Q: What does r²SCAN give for Ge2Ni3 (R-3m)?
A: The ρλ product along the least favorable axis is 20.4 ×10⁻¹⁶ Ω m².

Task: estimate the r²SCAN result for AgIn3Y4 (P4/mmm).
Answer: ρλ product along the least favorable axis 24.5 ×10⁻¹⁶ Ω m²